DFT results

Calculations on the product complex of the gas-phase ligand exchange TaH3F2 + SiH4 → TaH4F + SiH3F (singlet) with ωB97X-D3(BJ) yield a scissile Ta–F bond distance of 3.85 Å, a Ta-F MBO (bond broken on reaction) of 0.02, a scissile Si–H bond distance of 1.78 Å, a Si-H MBO (bond broken on reaction) of 0.36, a separation of the tantalum and hydrogen atoms between which the reaction forms a bond of 1.82 Å and a Mayer bond order of the Ta–H bond formed in the reaction of 0.58.